First-principles data

ordered Hg0.5Zn0.5PbTe2 (C2/m) by PET-OMat-S (machine-learned potential) → volume per atom 30.8 A^3/atom